Calculated properties

Q: What does r²SCAN give for an O atom (bonded to 1 Ga and 2 Zn; 2.95 Å from the defect) at interstitial H (charge -1; as H on metal; nearest metals Zn at 1.6 Å, Zn at 1.7 Å, Zn at 2.9 Å, Zn at 3.1 Å and In at 3.3 Å) in a-InGaZnO4 (low density, 5.53 g/cc) (remark: such values missed their lab check; a learned potential made the glass; usually not the lowest form at this charge)?
A: The ¹⁷O QCC (C_Q) is 5.83 MHz and the electric field gradient asymmetry parameter is 0.25.

Q: What does transition-state theory on r2SCAN+rVV10 give for the reaction O-H* + Ru(cymene)(chd) → O-Ru(chd)(cymene·H)* (Ru(cymene)(chd) = (1,3-cyclohexadiene)(p-cymene)ruthenium) on a-SiO2 (4.1 OH/nm²) (1.45 nm² cell, gas at 10 Pa) (remark: this method missed its lab check on sticking probabilities; a lower path may exist; one patch of a glass that a learned potential made; the adsorbed and transition states count from slightly different forms of the surface; the product can fall back, so it assumes a further step that takes 1 s; the reference surface relaxed to a lower form; the slab has a lower form; with estimated vibrations)?
A: The lg(r_net / s⁻¹) per site, competing pathways excluded, T = 150 °C is -6.3, the lg(r_net / s⁻¹) per site, competing pathways excluded, T = 250 °C is -8.1, the lg(r_net / s⁻¹) per site, competing pathways excluded, T = 350 °C is -9.4 and the lg(r_net / s⁻¹) per site, competing pathways excluded, T = 450 °C is -10.4.

Q: What does HSE06-D3//r2SCAN+rVV10 give for EtOH adsorbed on hydroxylated monoclinic HfO2(-111), with 2.3 terminal OH and 2.3 bridging OH per nm² (coverage 0.76 per nm², intact) (remark: not checked against measurements)?
A: The adsorption energy E_ads (negative = exothermic) is -1.44 eV.

Task: estimate the transition-state theory on rev-vdW-DF2//r2SCAN+rVV10 result for the reaction O-H* + (O)2AlEt* → (O)3Al* + C2H6 (later ligand exchange; following O-H* + AlEt3 → O-AlEt2* + C2H6 and then O-H* + O-AlEt2* → (O)2AlEt* + C2H6; the grafted Al is bonded to one Al, two O and one OH of the surface) on hydroxylated α-Al2O3(0001), with 15.3 bridging OH per nm² (1.37 nm² cell) (remark: r2SCAN+rVV10 missed its lab check on barriers).
Answer: log10 of the rate coefficient for crossing the barrier, in s⁻¹, at 100 °C -12.2, log10 of the rate coefficient for crossing the barrier, in s⁻¹, at 200 °C -7.1, log10 of the rate coefficient for crossing the barrier, in s⁻¹, at 300 °C -3.7 and log10 of the rate coefficient for crossing the barrier, in s⁻¹, at 400 °C -1.4

Q: What does rev-vdW-DF2 give for an ordered monolayer of the alcohol C8H18O (R-OH → RO* + ½ H2, R = octyl) on (111) face of bare copper (3.64 molecules per nm², 1 per cell)?
A: The total number of gauche linkages in the tails is 0 per cell, the mean molecule–substrate bond count is 3 per molecule and the average O–Cu bond length (molecule–surface) is 2.04 Å.

Q: What does r2SCAN on r2SCAN+rVV10 geometries give for a C atom (in C7H14HfN3; bonded to 3 H and N; one of 2 alike) of the adsorbed product of the step N-Hf(C5H5)(NMe2)2* + N2H4 → N-Hf(C5H5)(NMe2)(NHNH2)* + HNMe2 (earlier: HfCp(NMe2)3 binds at N-H and loses NMe2 as HNMe2) on β-Si3N4 (0001) facet functionalized with NH2 at 6.0/nm² and NH at 6.0/nm² (coverage 0.67 per nm²) (remark: the product may have lower forms)?
A: The ground-state Bader charge of C is 0.39 e, the C Bader charge (core-hole state, incl. hole charge) is -0.76 e, the gain in QTAIM electron population of the adsorbate due to the core hole (exaggerates the charge transfer) is 0.11 and the range of initial-state C 1s core-level shifts among like atoms (max − min) is 0.09 eV.

Q: What does LAK on r2SCAN geometries give for Si (Fd-3m) doped with 1.85 at.% substitutional B (9.2×10²⁰ cm⁻³) (periodic array of neutral dopants, at the undoped r2SCAN lattice, no spin-orbit coupling) (remark: the same calculation in HSE06 missed its lab check)?
A: The calculated Δ(EC − EV) on doping for the host-like band edges is -0.015 eV.

Task: estimate the DFT-LDA result for polar orthorhombic (Pca2_1) ZrO2, Ca on 3.12% of cation sites, compensating O vacancies on 1.56% of O sites, uncompensated O vacancies on 1.56% of O sites (stress-free, one quasi-random Zr31CaO62 cell, uniform polarization reversal with oxygen crossing the cation planes, through Pbcm) (remark: not checked against measurements).
Answer: activation barrier for ferroelectric switching 125.2 meV per formula unit, E_reversed − E_initial (dopants fixed in place) 8.0 meV per formula unit and Ps = ΔP/2 along the c axis 65.4 μC/cm²

Q: What does transition-state theory on rev-vdW-DF2//r2SCAN+rVV10 give for HfCl4 adsorbed on a full inhibitor layer of butanethiol (bound by BuSH → C4H9S* + ½ H2; 5.9 per nm²), less one molecule per cell, on bare molybdenum(110) (1.54 nm² cell, gas at 10 Pa) (remark: not checked against measurements; it binds more strongly between the inhibitors; rates may be too high at low temperature; the adsorbed precursor has a lower state, perhaps behind a barrier; with estimated vibrations)?
A: The log₁₀ of the equilibrium fractional surface coverage of the undissociated molecule at 250 °C, reactions excluded is -9.7.

Task: estimate the ωB97X-D3(BJ) result for gaseous Ta(O)Me2⁻ (singlet, anion of: dimethyloxotantalum).
Answer: zero-point energy correction 1.894 eV

Q: What does transition-state theory on HSE06-D3(BJ)//r2SCAN+rVV10 give for AsH3 adsorbed on bare Si(100), with buckled dimers (p(2×2)) (1.18 nm² cell, gas at 10 Pa) (remark: not checked against measurements)?
A: The log₁₀ of the equilibrium fractional surface coverage of the undissociated molecule at 250 °C, reactions excluded is -0.8.

Q: What does r2SCAN+rVV10 give for the band of the antisymmetric B-Cl stretch of Cl bonded to B and Ru (mixed with the Ru-B stretch of B bonded to two Cl and three Ru; one mode per cell) at the reacting site after the step BCl3 → BCl2* + Cl* on clean (0001) surface of ruthenium (1.0 nm² cell) (remark: the product may have lower forms)?
A: The average bond length for the stretching mode is 1.884 Å, the bond-parallel Cartesian force constant k∥ between the two bonded atoms is 6.2 eV/Å² and the proportion of the band due to the named motion is 59 %.

Q: What does HSE06 on r2SCAN geometries give for an O atom (bonded to 2 In and 1 Ga; 2.56 Å from the defect) at an O vacancy holding one H (charge -1; as H on metal; the missing O was bonded to 3 In; nearest metals In at 1.8 Å, In at 1.9 Å, In at 2.1 Å, Ga at 3.5 Å and In at 3.7 Å) in a-In–Ga–Zn–O with cation ratio In:Ga:Zn = 3:1:1 (remark: such values missed their lab check; a learned potential made the glass; it may ionize in a larger cell; metals trap two of the electrons, and in HSE06 such forms are almost never as stable as charge +1)?
A: The ¹⁷O QCC (C_Q) is 5.53 MHz.

Task: estimate the rev-vdW-DF2//r2SCAN+rVV10 result for the reaction P (adatom) + Si (top layer) → P (top layer) + Si (adatom) (incorporation of an adatom) on clean Si(001)-(2×1) surface (2.36 nm² cell) (remark: not checked against measurements).
Answer: energy change on incorporation (negative if favorable) -0.36 eV

Q: What does r²SCAN give for an O atom (neighbours In at 2.08 Å (which has 4 O), In at 2.09 Å (6 O), Ga at 2.21 Å (6 O), In at 2.60 Å (7 O); 3.53 Å from the defect) at an O vacancy (charge +1; the missing O was bonded to 2 In and 2 Ga; nearest metals In at 1.8 Å, Ga at 2.0 Å, In at 2.3 Å, Ga at 2.8 Å and Ga at 3.4 Å) in a-In-Ga-O (cation ratio In:Ga = 2:1) (remark: not checked against measurements; a learned potential made the glass; it may ionize in a larger cell; this form is never the stable one in HSE06)?
A: The Fermi contact coupling A_iso of ¹⁷O is -18.6 MHz, the smallest-magnitude principal value of the ¹⁷O hyperfine tensor is -10.4 MHz, the ¹⁷O hyperfine coupling Ayy (intermediate-magnitude principal value) is -10.7 MHz and the ¹⁷O hyperfine tensor eigenvalue of greatest magnitude is -34.5 MHz.

Q: What does PBE0-D3(BJ)//ωB97X-D3(BJ) give for the gas-phase dissociative electron attachment e⁻ + GeHMe2 → GeHMe⁻ + CH3 (remark: not checked against measurements)?
A: The 0 K thermochemical threshold energy is 1.36 eV.

Task: estimate the ωB97X-D3(BJ) result for gaseous LaBr3 (name: lanthanum tribromide).
Answer: zero-point energy correction 0.051 eV

Task: estimate the a collision-limit estimate on CCSD(T)//PBE0-D3(BJ) with Lindemann falloff result for the gas-phase reaction Ru(dmbd)(CO)3 → Ru(dmbd)(CO)2 + CO (dmbd: 2,3-dimethylbutadiene) (remark: not checked against measurements).
Answer: log10 of an upper bound on the rate constant in s⁻¹ at 300 °C, in 100 Pa of N2 3.4

Q: What does rev-vdW-DF2 give for the dissociation of adsorbed SiCH3 into adsorbed CH3 and Si on Co(0001) (remark: this method missed its lab check)?
A: The forward activation barrier from the adsorbed reactant is 1.33 eV.

Q: What does rev-vdW-DF2 give for CH2NH on Si-terminated CoSi2(111) (remark: this method missed its lab check on binding energies)?
A: The Gibbs free energy change on adsorption (harmonic) at 200 °C and 10 Pa is -0.25 eV, the Gibbs free energy change on adsorption (harmonic) at 300 °C and 10 Pa is 0.02 eV and the Gibbs free energy change on adsorption (harmonic) at 400 °C and 10 Pa is 0.30 eV.

Q: What does r2SCAN+rVV10 on rescaled rev-vdW-DF2 geometries give for a single As-for-Ni substitution in the outermost atomic layer of the Ni-terminated (100) facet of δ-Ni2Si (axes b < a < c) (remark: the same calculation in rev-vdW-DF2 missed its lab check on pure metals; metastable, as the impurity lies lower away from the site)?
A: The ΔE_seg (this site minus the equivalent site at 4.4 Å depth) is -3.43 eV.

Q: What does rev-vdW-DF2 give for Ti(N(CH3)2)4 adsorbed on Si-terminated C49-TiSi2(021) (axes a < c < b)?
A: The adsorption zero-point energy difference, adsorbed minus free state is 0.18 eV, the net Bader charge of the adsorbate is -0.55 e, the work function change upon adsorption at one adsorbate per 1.9 nm² is -1.23 eV and the highest unscaled harmonic adsorbate frequency ω_max is 3046 cm-1.

Q: What does optB88-vdW//rev-vdW-DF2 give for the reaction Ni(iPr-amd)2(g) + SiH3N(CH3)2(g) → NiSi(s) + 2 CH3CH(CH3)NCHCH3(g) + 2/3 CH2CCH2(g) + CH3NCH2(g) + 2 CH3CN(g) + 11/3 H2(g) (iPr-amd: N,N'-diisopropylacetamidinate) (remark: this method missed its lab check, putting depositions too far uphill)?
A: The ΔE_rxn (electronic) is 4.41 eV, the Gibbs free energy of reaction at 200 °C and 1 bar partial pressure of each gas is -1.89 eV, the Gibbs free energy of reaction at 300 °C and 1 bar partial pressure of each gas is -3.00 eV and the Gibbs free energy of reaction at 400 °C and 1 bar partial pressure of each gas is -4.10 eV.

Q: What does DD-PBE0 on HSE06 geometries give for Va_O in cassiterite (SnO2) (charge +1, spin 1/2, about C2v symmetry, nucleus: Sn with 6 O at 2.05 to 2.12 Å, 3.71 Å from the atom with the most spin) (remark: the isotropic part lacks core polarization)?
A: The a_iso(¹¹⁹Sn) is -564 MHz and the ¹¹⁹Sn dipolar hyperfine coupling T (A∥ = a_iso + 2T) is -13.4 MHz.